DFT results

CoFeO5P [#62]
functional: r2SCAN+U
largest altermagnetic splitting between spin-up and spin-down bands: 0.14 eV
average altermagnetic (AM) splitting of opposite-spin bands: 0.016 eV
E(lowest non-altermagnetic order) − E(lowest altermagnetic order): 9.1 meV per magnetic atom

Fe2O5P [#109]
functional: r2SCAN+U
largest altermagnetic splitting between spin-up and spin-down bands: 0.56 eV
average altermagnetic (AM) splitting of opposite-spin bands: 0.206 eV
E(lowest non-altermagnetic order) − E(lowest altermagnetic order): 25.7 meV per magnetic atom

NaCaNi2F7 [Imma]
functional: r2SCAN+U
largest altermagnetic splitting between spin-up and spin-down bands: 0.13 eV
average altermagnetic (AM) splitting of opposite-spin bands: 0.028 eV
E(lowest non-altermagnetic order) − E(lowest altermagnetic order): 0.3 meV per magnetic atom

Mn2RbP2H [#107]
functional: r²SCAN
largest altermagnetic splitting between spin-up and spin-down bands: 1.00 eV
average altermagnetic (AM) splitting of opposite-spin bands: 0.336 eV
E(lowest non-altermagnetic order) − E(lowest altermagnetic order): 15.8 meV per magnetic atom

CrClF2 [P42/mnm]
functional: r2SCAN+U
largest altermagnetic splitting between spin-up and spin-down bands: 0.56 eV
average altermagnetic (AM) splitting of opposite-spin bands: 0.114 eV
E(lowest non-altermagnetic order) − E(lowest altermagnetic order): 4.8 meV per magnetic atom

NaFeTe2O6 [#14]
functional: r²SCAN
largest altermagnetic splitting between spin-up and spin-down bands: 0.24 eV
average altermagnetic (AM) splitting of opposite-spin bands: 0.039 eV
E(lowest non-altermagnetic order) − E(lowest altermagnetic order): 1.9 meV per magnetic atom

Mn3CuTe3Br [#194]
functional: r²SCAN
largest altermagnetic splitting between spin-up and spin-down bands: 0.39 eV
average altermagnetic (AM) splitting of opposite-spin bands: 0.059 eV
E(lowest non-altermagnetic order) − E(lowest altermagnetic order): 26.8 meV per magnetic atom

OsLiO2F2 [#18]
functional: r²SCAN
largest altermagnetic splitting between spin-up and spin-down bands: 0.60 eV
average altermagnetic (AM) splitting of opposite-spin bands: 0.136 eV
E(lowest non-altermagnetic order) − E(lowest altermagnetic order): 0.0 meV per magnetic atom

Ba3BeMn2O6 [C2]
functional: r²SCAN
largest altermagnetic splitting between spin-up and spin-down bands: 0.10 eV
average altermagnetic (AM) splitting of opposite-spin bands: 0.027 eV
E(lowest non-altermagnetic order) − E(lowest altermagnetic order): 2.9 meV per magnetic atom

TcClF3 [#116]
functional: r²SCAN
largest altermagnetic splitting between spin-up and spin-down bands: 0.24 eV
average altermagnetic (AM) splitting of opposite-spin bands: 0.038 eV
E(lowest non-altermagnetic order) − E(lowest altermagnetic order): 0.7 meV per magnetic atom

Mn2O5P [#15]
functional: r2SCAN+U
largest altermagnetic splitting between spin-up and spin-down bands: 0.29 eV
average altermagnetic (AM) splitting of opposite-spin bands: 0.067 eV
E(lowest non-altermagnetic order) − E(lowest altermagnetic order): 0.0 meV per magnetic atom

manganese chloride [#58]
functional: r2SCAN+U
largest altermagnetic splitting between spin-up and spin-down bands: 0.38 eV
average altermagnetic (AM) splitting of opposite-spin bands: 0.090 eV
E(lowest non-altermagnetic order) − E(lowest altermagnetic order): 13.4 meV per magnetic atom

MnGeCl4 [Fdd2]
functional: r2SCAN+U
largest altermagnetic splitting between spin-up and spin-down bands: 0.35 eV
average altermagnetic (AM) splitting of opposite-spin bands: 0.042 eV
E(lowest non-altermagnetic order) − E(lowest altermagnetic order): 3.0 meV per magnetic atom

CoAgF5 [#15]
functional: r2SCAN+U
largest altermagnetic splitting between spin-up and spin-down bands: 0.11 eV
average altermagnetic (AM) splitting of opposite-spin bands: 0.021 eV
E(lowest non-altermagnetic order) − E(lowest altermagnetic order): 12.7 meV per magnetic atom

copper(III) fluoride [#167]
functional: r²SCAN
largest altermagnetic splitting between spin-up and spin-down bands: 0.12 eV
E(lowest non-altermagnetic order) − E(lowest altermagnetic order): 44.6 meV per magnetic atom

Mn2RbNTe [#107]
functional: r²SCAN
largest altermagnetic splitting between spin-up and spin-down bands: 0.91 eV
average altermagnetic (AM) splitting of opposite-spin bands: 0.217 eV
E(lowest non-altermagnetic order) − E(lowest altermagnetic order): 2.2 meV per magnetic atom